r2SCAN+rVV10 run on C26H28CoN4O12 [#2] finished: field gradient Vzz (Co) = -12.7 ×10²¹ V/m², field gradient's asymmetry (Co) = 0.83, quadrupole coupling size (Co) = 129 MHz, highest NQR line (Co) = 25.5 MHz
r2SCAN run on Ru4CaB4 [#86] finished: shear modulus = 85.9 GPa, Young's modulus = 229 GPa, Poisson ratio = 0.33, density = 7.30 g/cm³, hydrostatic bulk modulus = 223 GPa, universal anisotropy index = 0.33
r2SCAN run on AuSr2Ba8 [#12] finished: formation energy = -0.18 eV/atom
r2SCAN+rVV10 run on double perovskite AgCs2AsCl6 finished: formation energy = -1.50 eV/atom
r2SCAN+rVV10 run on Bi4Ag3SrBa2 [#115] finished: unscreened plasma energy of free electrons = 3.65 eV, least unscreened plasma energy over polarisations = 0.69 eV, lowest plasmon = 10.57 eV, sunlight absorbed by an opaque piece = 54 %, daylight through a 10 nm film = 31 %, width of hyperbolic range = 0.74 eV
HSE06 run on RbUB2O6 [#148] finished: sizes of the largest moments within atomic spheres (U) = 0.89 μB
r2SCAN run on SnPd12La4 [#229] (remark: metallic, and in good metals electrons carry most of the heat) finished: bulk over shear modulus = 6.25, longitudinal sound speed = 3.83 km/s, transverse sound speed = 1.39 km/s, mean sound speed = 1.58 km/s, Debye temperature = 175 K, minimum lattice thermal conductivity = 0.51 W/(m K)
r2SCAN run on PtRu2 [#139] finished: formation energy = -0.02 eV/atom
r2SCAN+rVV10 run on SnBa2As2 [#14] finished: elastic constant (C44) = 17.9 GPa, elastic constant (C55) = 19.9 GPa, elastic constant (C66) = 29.8 GPa, elastic constant (C15) = 1.2 GPa, elastic constant (C25) = -8.6 GPa, elastic constant (C35) = 12.8 GPa
r2SCAN+U+rVV10 run on TiBr3 [#2] finished: bulk over shear modulus = 1.62, longitudinal sound speed = 2.75 km/s, transverse sound speed = 1.60 km/s, mean sound speed = 1.77 km/s, Debye temperature = 173 K, minimum lattice thermal conductivity = 0.35 W/(m K)
r2SCAN run on Y2MgPd9 [P4/mmm] finished: bulk modulus = 138 GPa
r2SCAN run on Sn3Rh9Y3Si2 [#189] finished: unscreened plasma energy of free electrons = 2.42 eV, least unscreened plasma energy over polarisations = 1.37 eV, lowest plasmon = 18.33 eV, sunlight absorbed by an opaque piece = 44 %, daylight through a 10 nm film = 26 %, width of hyperbolic range = 0.00 eV
r2SCAN+rVV10 run on BiScSr [#139] finished: magnetisation = 0.10 T, spin polarisation at Fermi level = 56 %
r2SCAN run on InTa2B [#194] finished: states at Fermi level with spin-orbit coupling = 0.24 per eV per atom
r2SCAN run on CuPd7P2 [#139] finished: elastic constant (C11) = 236 GPa, elastic constant (C12) = 152 GPa, elastic constant (C13) = 134 GPa, elastic constant (C33) = 243 GPa, elastic constant (C44) = 46.1 GPa, elastic constant (C66) = 68.3 GPa
r2SCAN run on Sn8InBa2 [#2] finished: states at Fermi level with spin-orbit coupling = 0.34 per eV per atom
r2SCAN run on Ga2RhZr2 [#12] finished: electrons per atom (filled shells, Zr 4d) = 2.9, band centre from the Fermi level (filled shells, Zr 4d) = -1.84 eV, electrons per atom (filled shells, Rh 4d) = 8.3, band centre from the Fermi level (filled shells, Rh 4d) = -2.81 eV, electrons per atom (filled shells, Ga 4s) = 1.1, band centre from the Fermi level (filled shells, Ga 4s) = -6.83 eV
HSE06 run on K5AtO6 [#12] finished: theoretical band gap = 2.61 eV
r2SCAN run on GaCuCa2 [#11] finished: mean Bader basin volume (Ca) = 16.6 Å³, mean Bader basin volume (Cu) = 31.0 Å³, mean Bader basin volume (Ga) = 36.6 Å³
r2SCAN run on Ni2La2SbAs [#187] finished: mean Bader basin volume (La) = 22.2 Å³, mean Bader basin volume (Ni) = 17.6 Å³, mean Bader basin volume (Sb) = 28.8 Å³, mean Bader basin volume (As) = 25.1 Å³
r2SCAN run on Zr2SnC MAX phase [P63/mmc] finished: mean Bader basin volume (Zr) = 14.2 Å³, mean Bader basin volume (Sn) = 28.9 Å³, mean Bader basin volume (C) = 15.0 Å³
r2SCAN run on Ir4Er3Ge13 [#223] finished: states at the Fermi level per eV per atom of its element (Er 5d) = 0.32, states at the Fermi level per eV per atom of its element (Ir 5d) = 0.23, states at the Fermi level per eV per atom of its element (Ge 4s) = 0.046, states at the Fermi level per eV per atom of its element (Ge 4p) = 0.29
r2SCAN run on Pt2Fe [#194] finished: magnetisation = 1.09 T, spin polarisation at Fermi level = -53 %
r2SCAN run on Ir2Mg2Si3 [#12] finished: nearest neighbours (Ir–Si) = 2.42 Å, nearest neighbours (Mg–Ir) = 2.65 Å
r2SCAN run on Ru6Hf2C [#225] finished: shear modulus = 124 GPa, Young's modulus = 323 GPa, Poisson ratio = 0.30, density = 12.8 g/cm³, hydrostatic bulk modulus = 269 GPa, universal anisotropy index = 0.44
r2SCAN run on Zn2CuSc3 [#123] finished: mean Bader charge (Sc) = 1.47 e, mean Bader charge (Cu) = -1.58 e, mean Bader charge (Zn) = -1.41 e
r2SCAN+U run on VPrO3 [#14] finished: shear modulus = 78.3 GPa, Young's modulus = 206 GPa, Poisson ratio = 0.31, density = 6.62 g/cm³, hydrostatic bulk modulus = 182 GPa, universal anisotropy index = 0.34; vs lab value: VPrO3 (perovskite, Pnma): density = 6.759 g/cm³ (from unit-cell volume)
r2SCAN+U run on VMnBiO5 [#2] finished: net magnetic moment = 0.00 μB/atom
r2SCAN run on CoHfAs2 [#129] finished: net magnetic moment = 0.26 μB/atom
r2SCAN run on Zr4GaGe7 [I-4m2] finished: mean Bader basin volume (Zr) = 14.5 Å³, mean Bader basin volume (Ga) = 17.4 Å³, mean Bader basin volume (Ge) = 20.3 Å³
r2SCAN+rVV10 run on Cd2RbCs2Cl7 [#139] finished: distance to the next valence band = 0.00 eV
r2SCAN run on Ba5Zn4In [P4/mmm] finished: colour CIELAB (L*) = 83, colour CIELAB (a*) = -3, colour CIELAB (b*) = -2, colour CIELAB (C*) = 4